Q: What does DFT-HSE06 give for ZrO2 (polar orthorhombic, No. 29) doped with Ba and Mo on 3.12% and 3.12% of the cation sites respectively (zero external stress, one Zr30BaMoO64 SQS supercell, one domain, index 1 for the long axis and 3 for the polar axis, pointing along P relative to fluorite) (remark: not checked against measurements; uncertain, as one strain is very soft)?
A: The piezoelectric constant d33 is -3.0 pm/V, the piezoelectric constant d31 is -13.2 pm/V, the piezoelectric constant d32 is -0.5 pm/V, the piezoelectric constant d15 is -9.9 pm/V and the piezoelectric constant d24 is 8.9 pm/V.

Task: estimate the DFT-PBEsol result for La–Si co-doped polar o-phase HfO2 (Pca2_1) with La on 12.5% and Si on 6.25% of cation sites, compensated by vacancies on 3.12% of O sites (zero external stress, one Hf26La4Si2O62 SQS supercell, one domain, index 1 for the long axis and 3 for the polar axis, pointing along P relative to fluorite) (remark: not checked against measurements).
Answer: piezoelectric constant d33 -1.5 pm/V, piezoelectric constant d31 0.4 pm/V, piezoelectric constant d32 -0.9 pm/V, piezoelectric constant d15 15.6 pm/V, piezoelectric constant d24 42.8 pm/V and piezoelectric constant d33,f of a clamped film (along c) -1.80 pm/V

Task: estimate the DFT-r2SCAN result for Pca2₁ HfO2 with 12.5% V on cation sites and 6.25% N on anion sites (zero external stress, one Hf28V4O60N4 SQS supercell, one domain, index 1 for the long axis and 3 for the polar axis, pointing along P relative to fluorite) (remark: not checked against measurements).
Answer: piezoelectric constant d33 -4.4 pm/V, piezoelectric constant d31 -13.1 pm/V, piezoelectric constant d32 2.1 pm/V, piezoelectric constant d15 -13.6 pm/V, piezoelectric constant d24 5.9 pm/V and piezoelectric constant d33,f of a clamped film (along c) -5.64 pm/V

Q: What does DFT-r2SCAN give for polar orthorhombic (Pca21) ZrO2 with V on 6.25% of the cation sites and N on 3.12% of the anion sites (stress-free, one quasi-random Zr30V2O62N2 cell, single domain, axis 1 the long one and 3 along the polarization as counted from fluorite) (remark: not checked against measurements; functionals disagree widely)?
A: The piezoelectric constant d33 is -1.5 pm/V and the piezoelectric constant d33,f of a clamped film (along c) is -4.30 pm/V.

Q: What does DFT-HSE06 give for o-ZrO2 (Pca2_1) anion-doped with S on 1.56% of the anion sublattice (mechanically free, Zr32O63S cell, monodomain, long axis as 1, polarization as 3, sign of P taken from the fluorite reference) (remark: not checked against measurements)?
A: The piezoelectric constant d33 is -2.1 pm/V, the piezoelectric constant d31 is -4.2 pm/V, the piezoelectric constant d32 is -2.7 pm/V, the piezoelectric constant d15 is -4.1 pm/V, the piezoelectric constant d24 is 7.7 pm/V and the piezoelectric constant d33,f of a clamped film (along c) is -4.11 pm/V.